Computed values

Formula	Space group	Functional	Remark	Enthalpy of mixing ΔH_mix from the F222 end members TiVSi4 and TiTaSi4 [meV/atom]
Ti2TaVSi8	C222	revPBE	doubtful: it includes the strain energy of another functional's geometry	1.756